First-principles data

We ran PBEsol ΔSCF on r2SCAN+rVV10 geometries on an F atom (bonded to Si, and to Hf of the surface; F-Si 1.80 Å, F-surface Hf 2.19 Å) of intact adsorbed SiF4 on clean m-HfO$_{2}$($\bar{1}$11) (coverage 0.76 per nm²) (remark: its lab check passed, but had no case like this; at best metastable, as a reacted form is lower) and found that its F 1s core-level binding energy (CLBE, from the surface's pre-adsorption vacuum level, aligned to one measured peak) is 690.80 eV. We ran HSE06 on a Ge vacancy near the interface of HfO2/SiO2 on Si0.75Ge0.25(001) strained to Si (4.5 Å into the Si0.75Ge0.25 from interface 4, the lower (001) face of Si0.75Ge0.25 against SiO2, at a site bonded to 1 Ge + 3 Si) (remark: one site in one model; a nearby site is lower; a lower state of another sort isn't counted; not converged with the cell's size; this method missed its lab check; includes rebonding) and found that its defect level above the Si$_{0.75}$Ge$_{0.25}$ VBM for a change of charge from -1 to -2 with atoms frozen in the initial-state geometry is 0.85 eV, its E$_{rel}$ (q: -1 → -2, after the vertical transition) is 0.26 eV, its defect level above the Si$_{0.75}$Ge$_{0.25}$ VBM for a change of charge from -2 to -1 with atoms frozen in the initial-state geometry is 0.32 eV, its E$_{rel}$ (q: -2 → -1, after the vertical transition) is 0.27 eV and its configuration coordinate displacement ΔQ for the -1/-2 transition is 9.3 amu^½ Å. When the band of the wag of NH2 bonded to Si (mixed with the bend of NH bonded to two Si; one mode per cell) at the reacting site after the step Ru(dmbd)(CO)3 → Ru(dmbd)(CO)2* + CO (dmbd = 2,3-dimethylbutadiene) on β-Si3N4(0001) with 6.0 NH2 and 6.0 NH per nm² (1.5 nm² cell) is calculated with PBEsol (remark: not checked against measurements; the product may have lower forms; less sure, as it couples to atoms that were held), the IR intensity per cell with the field normal to the surface is 2.4 km/mol. We ran HSE06 ΔSCF on r2SCAN+rVV10 geometries on an F atom (in F5Ta; bonded to Ta; F-Ta 1.83 Å) of reacted TaF5 (turned into ClF5Ta (with Cl from the slab, on Si)) on Si(100)-(2×1) with the dangling bond of every dimer atom saturated by one Cl (coverage 0.85 per nm²) (remark: not checked against measurements; other products may be lower) and found that its F 1s core-electron binding-energy shift relative to molecular TaF$_{5}$ in the gas phase, F bound to Ta, mean over 5 atoms is -1.21 eV. When a nearest-neighbor P$_{\mathrm{Si}}$–P$_{\mathrm{Si}}$ pair in zircon (ZrSiO$_{4}$) (charge 0, atom: O with 1 P at 1.55 Å and 2 Zr at 2.21 to 2.37 Å, 1.5 Å from the defect) is calculated with r2SCAN ΔSCF (remark: such values missed their lab check), the ΔBE(O 1s) vs. defect-free bulk is 1.15 eV, the O 1s initial-state CLS vs. defect-free bulk is 0.97 eV and the core-hole screening component of the oxygen 1s XPS chemical shift vs. the defect-free crystal is 0.18 eV. When the etch step (*Ge)2(*GeH)Ge(NH2) + HCl(g) → (*Ge)2GeCl(NH2) + *GeH2 (HCl breaking the Ge-Ge dimer bond) on Ge(100)(2×1) with two H atoms per dimer (one on each Ge) (1.28 nm² cell) is calculated with HSE06-D3(BJ)//r2SCAN+rVV10 with a ωB97M-V cluster correction (remark: not checked against measurements; a proton is already shared or passed in the adsorbed state), the adsorption energy of the pre-reaction complex (negative if exothermic) is -0.92 eV. We ran RPBE on r2SCAN geometries on interstitially incorporated Na in amorphous Hf$_{41}$Si$_{11}$N$_{48}$ (relaxed from the largest voids, mean over sites) (remark: not checked against measurements; a learned potential made the glass) and found that its E$_{sol}$ vs. bulk Na is 0.75 eV. When the aqueous cleavage of the Ti-O bond of Ti(OH)3-OTi(OH)3 (a cluster model of TiO2) by H2PO4⁻ (3 further explicit waters, etchant at 1 mol/L, a path on which the metal first binds the new group) is calculated with LC-ωPBE-D3(BJ)/SMD//B3LYP-D4 (remark: this method missed its lab check; includes the metal's uptake of water; the metal may hold too few waters; forms with a further bridge, which can be much lower, were left out), the G$_{rel}$ of the intermediate after coordination of a new non-water ligand to the metal and before bond cleavage (25 °C, reference: separated reactants) is -38.1 kJ mol⁻¹, the ΔG(isolated reactants → transition state 2) for cleavage of the Ti–O bond at 25 °C is 6.3 kJ mol⁻¹ and the relative free energy of the product complex (PC) at 25 °C, with the sum of the isolated reactants set to zero is -1.4 kJ mol⁻¹. When the reaction Co(acac)* → Co(CH3C(O)CC(CH3)O)* + H* on Co/Si-terminated CoSi2(110) (acac: acetylacetonate) is calculated with harmonic transition-state theory on rev-vdW-DF2 (remark: this method missed its lab check on barriers; the surface itself rearranges; DFT didn't follow the whole path), the lg(k$_{fwd}$/s⁻¹) at 200 °C is 6.7, the lg(k$_{fwd}$/s⁻¹) at 300 °C is 7.8, the lg(k$_{fwd}$/s⁻¹) at 400 °C is 8.6 and the log10 of the backward rate constant in site⁻¹ s⁻¹ at 300 °C and unit coverages is 6.1. When the Mo/o-Hf$_{0.5}$Zr$_{0.5}$O$_{2}$/Mo stack in short circuit ((001)-oriented Pca2_1 film, (110)-oriented metal) (8 cation planes thick, ordered alloy, bcc Mo strained to fit the film, abrupt single-domain model, polarization counted from cubic fluorite, with Ru in place of the metal of the electrode's first plane at its top interface, at the top electrode) is calculated with TASK on r2SCAN+rVV10 geometries (remark: the same calculation in r2SCAN+rVV10 missed its lab check; an electrode reconstructed; includes any change in the interface's bonding), the switching-induced shift of the electron injection barrier (P away from minus toward the electrode) is -0.79 eV. When SiH$_{3}$N(CH$_{3}$)$_{2}$* dissociation into N(CH$_{3}$)$_{2}$* and SiH$_{3}$* on Mo(111) is calculated with rev-vdW-DF2 (remark: not checked against measurements), the reaction energy for separately adsorbed reactants and products is -1.42 eV. When As$_{\mathrm{Ga}}$ in zincblende gallium phosphide (charge -1, spin 1/2, about C3v symmetry, nucleus: P with 4 Ga at 2.35 to 2.36 Å, 5.39 Å from the atom with the most spin, mean of 3 alike) is calculated with PBEsol on HSE06 geometries (remark: a mean over unlike nuclei or directions; the isotropic part lacks core polarization; in a test radical the isotropic part was over 25% off the all-electron value), the A$_{iso}$(³¹P) is 57.1 MHz and the ³¹P anisotropic hyperfine coupling constant b (A∥ = a + 2b) is 2.76 MHz. We ran HSE06 on B$_{\mathrm{Li}}$ in ferroelectric lithium tantalate [R3c] (remark: the host's gap is unsure) and found that its E$_{CBM}$ - E(0/+2) is 0.46 eV. When a nearest-neighbor O$_{\mathrm{C}}$–Si$_{\mathrm{C}}$ pair in 4H-silicon carbide [P6$_{3}$mc] (4H polytype, charge 0, on the C site with 4 Si at 1.89 Å) is calculated with r²SCAN (remark: such values missed their lab check), the ΔE$_{B}$(C 1s) relative to the perfect crystal (initial state, mean of 2 atoms 2.5 Å from the defect centre) is -0.17 eV, the initial-state C 1s BE shift vs. pristine bulk (one atom, 3.3 Å from defect center) is 0.40 eV, the ΔE$_{B}$(C 1s) relative to the perfect crystal (initial state, mean of 2 atoms 3.8 Å from the defect centre) is -0.16 eV and the initial-state C 1s BE shift vs. pristine bulk (one atom, 4.3 Å from defect center) is 0.31 eV. We ran DD-r2SCAN on La on Zr's site next to Nb on Zr's site in monoclinic ZrO2 [P21/c] (in its lowest form at each charge) (remark: the supercell may bias an open shell's anisotropy; not checked against measurements) and found that its P$_{min}$ (q = -1, E$_{F}$ at VBM), lowest principal value of the elastic dipole tensor P$_{ij}$ (P > 0 for expansion) is 8.7 eV, its intermediate principal value of the force dipole tensor (elastic dipole, positive for dilation of the crystal) in the -1 charge state, E$_{F}$ at the valence band top is 15.5 eV and its P$_{max}$(q = -1, E$_{F}$ = E$_{VBM}$), largest eigenvalue of the elastic dipole tensor (positive = expansion) is 20.3 eV. We ran r2SCAN+rVV10 on an intact Si–O bond close to the SiO$_{2}$/polar-face GaN interface (1.3 Å into the amorphous SiO2 from interface 1, the Ga face, (0001), of GaN against SiO2, total charge 0, reaction: Si-O + NH3 → Si-NH2 + H-O) (remark: one path at one site in one model; not checked against measurements) and found that its forward activation energy is 3.36 eV, its activation energy for the reverse reaction, E$_{a}$,r is 2.99 eV and its total-energy change from initial to final state is 0.37 eV. When an O atom (bonded to 2 In and 2 Zn; 3.05 Å from the defect) at interstitial H (charge +1; as a hydroxyl; nearest metals In at 2.6 Å, In at 2.7 Å, In at 2.7 Å, In at 2.8 Å and In at 2.9 Å) in non-crystalline In-Zn oxide of metal composition In:Zn = 1:1 is calculated with r²SCAN (remark: such values missed their lab check; a learned potential made the glass), the ¹⁷O quadrupolar coupling constant C_Q is 1.36 MHz and the electric field gradient asymmetry parameter is 0.66. When an O atom (bonded to 3 Ga; 2.70 Å from the defect) at an O vacancy holding two H (charge +2; as one H on metal and a hydroxyl; the missing O was bonded to 1 In and 2 Ga; nearest metals Ga at 1.8 Å, Ga at 1.9 Å, In at 2.5 Å, Ga at 3.2 Å and Ga at 3.6 Å) in amorphous In-Ga oxide (In:Ga = 1:5) is calculated with HSE06 on r2SCAN geometries (remark: such values missed their lab check; a learned potential made the glass), the ¹⁷O quadrupolar coupling constant C_Q is 6.05 MHz. We ran r2SCAN+rVV10 on antipolar orthorhombic (Pbca) Hf0.5Zr0.5O2 with Sn on 6.25% of the cation sites (clamped to the polar phase's (111) plane at -2% biaxial strain, in its own lowest orientation, one quasi-random Hf15Zr15Sn2O64 cell) and found that its average Bader charge per Sn atom is 2.62 e, its average Bader charge per Hf atom is 2.73 e, its average Bader charge per Zr atom is 2.69 e and its average Bader charge per O atom is -1.35 e. When the polar Pca2₁ phase of ZrO$_{2}$ with 3.12 cat.% Sr and 3.12 cat.% W (stress-free, one quasi-random Zr30SrWO64 cell, uniform polarization reversal with oxygen crossing the cation planes, through Pbcm) is calculated with r2SCAN+rVV10, the mean anion travel with respect to the cation sublattice is 0.707 Å and the average dynamical charge per anion along the switching path is -2.03 e. We ran RPBE on r2SCAN geometries on Rh migration by the vacancy mechanism in TaN [P-6m2] (on N's site, paired with a vacancy of N, rich limits set by the pure elements or spontaneous vacancies, ignoring other compounds) (remark: the same calculation in r2SCAN missed its lab check; diffusion in real samples may be far faster) and found that its diffusion activation energy at the equilibrium vacancy concentration under Ta-rich conditions is 4.95 eV and its diffusion activation energy at the equilibrium vacancy concentration under N-rich conditions is 6.84 eV. We ran r2SCAN+rVV10//rev-vdW-DF2 on the reaction RuH2(PF3)4* → RuH2(PF3)3* + PF3* on Ru(0001) precovered with 7.5 O per nm² (1.59 nm² cell) (remark: the same calculation in rev-vdW-DF2 missed its lab check on clean surfaces' barriers; an adsorbed state may be short-lived; it may split as it lands; an earlier saddle may be higher; further bonds break past the saddle) and found that its intrinsic activation energy of the surface step, from the adsorbed reactant is 0.26 eV. When an O atom (bonded to 1 In, 1 Ga and 2 Zn; 2.77 Å from the defect) at an O vacancy holding one H (charge +1; as H on metal; the missing O was bonded to 3 Ga; nearest metals Ga at 1.8 Å, Ga at 1.8 Å, Ga at 3.3 Å, Ga at 3.4 Å and Ga at 3.4 Å) in non-crystalline In–Ga–Zn oxide with [In]:[Ga]:[Zn] = 1:3:2 is calculated with HSE06 on r2SCAN geometries (remark: such values missed their lab check; a learned potential made the glass; the sign means little, as η is near 1), the ¹⁷O quadrupolar coupling constant C_Q is -2.45 MHz. When gaseous Ru(allyl)(cod) (name: (allyl)(1,5-cyclooctadiene)ruthenium) is calculated with binary-encounter-Bethe (BEB) theory on G0W0 levels//ωB97X-D3(BJ) (remark: not checked against measurements), the Maxwellian electron-impact ionization rate coefficient at T$_{e}$ = 2 eV is 2.4e-15 m³/s, the Maxwellian electron-impact ionization rate coefficient at T$_{e}$ = 3 eV is 1.4e-14 m³/s, the Maxwellian electron-impact ionization rate coefficient at T$_{e}$ = 5 eV is 7e-14 m³/s and the Maxwellian electron-impact ionization rate coefficient at T$_{e}$ = 10 eV is 3.1e-13 m³/s. When an O vacancy with added 2 H near the interface of SiO2 on the polar faces of 4H-SiC (3.1 Å into the amorphous SiO2 from interface 1, the Si face, (0001), of 4H-SiC against SiO2) is calculated with HISS (remark: one site in one model; its depth differs with its charge; the same calculation in HSE06 missed its lab check), the E(+2/0) − E$_{V}$ in terms of the 4H-SiC valence band edge is 1.05 eV. We ran PBEsol on a single Rh adatom at a type-A step edge (square microfacet) of Pd(111) (remark: the adatom is metastable, as it's lower once it enters or rearranges the surface) and found that its energy at the lower step edge relative to the terrace is -1.173 eV. When an O atom (bonded to 1 Ga and 3 Zn at 1.85 to 2.05 Å) in non-crystalline In–Ga–Zn oxide with [In]:[Ga]:[Zn] = 1:4:1 (defect-free, quenched sample 4) is calculated with LAK on r2SCAN geometries (remark: such values missed their lab check; a learned potential made the glass; the sign means little, as η is near 1), the ¹⁷O quadrupolar coupling constant C_Q is -2.62 MHz. When the bond scission of adsorbed CH$_{2}$CCHCCH that gives CH$_{2}$CCH* and CHC* on the Al-terminated (100) surface of NiAl is calculated with optB88-vdW//rev-vdW-DF2 (remark: the same calculation in rev-vdW-DF2 missed its lab check), the intrinsic activation energy of the surface step, from the adsorbed reactant is 1.37 eV and the apparent activation energy relative to the gas-phase reactant is -3.19 eV. When interstitial W in zinc-blende SiGe [F-43m] (an ordered alloy, charge +1, spin 1/2, about C3v symmetry, nucleus: W with 4 Si at 2.44 to 2.52 Å and 6 Ge at 2.79 to 2.87 Å, part of the defect and with the most spin) is calculated with HSE06 (remark: sensitive to the k-mesh), the integrated spin magnetization in the atom's Voronoi volume is 0.404 electrons, the l = 0 projected spin population in the atom's PAW sphere is 0.027 electrons, the net p-electron spin within the atom's projector augmented-wave sphere is 0.001 electrons and the d-projected spin magnetization within the atom's PAW sphere is 0.329 electrons. When the reaction O(surface) + 2 HF(g) → 2 F(surface) + H2O(g) on restructured fluorinated hexagonal-La$_{2}$O$_{3}$(0001) slab with F, after exchanging 5.0 O per nm² for 2 F each (1.20 nm² cell) is calculated with r2SCAN+rVV10 (remark: not checked against measurements), the mean ΔE$_{rxn}$ from zero up to this coverage is -2.49 eV and the mean reaction energy between 3.3 nm⁻² and this coverage is -2.59 eV. When the Ge–H oxidation reaction between the germanium model cluster GeH(GeH$_{3}$)$_{2}$-H and Cl$_{2}$ in water (3 further explicit waters, etchant at 1 mol/L, one-step oxidation) is calculated with ωB97M-V/SMD//B3LYP-D4 (remark: this method missed its lab check), the ΔE$_{el}$(separated reactants → product complex) is -351.6 kJ mol⁻¹. We ran G₀W₀@r2SCAN + r2SCAN relaxation energies on Re$_{\mathrm{Ga}}$ in cubic GaAl$_{3}$P$_{4}$ [P$\bar{4}$3m] (an ordered alloy) (remark: spin-orbit coupling matters here, and is left out; less sure for a partly filled d or f shell; not converged with the cell's size; not checked against measurements) and found that its E(0/+1) - E$_{VBM}$ is 1.08 eV and its E(-1/0) - E$_{VBM}$ is 2.30 eV.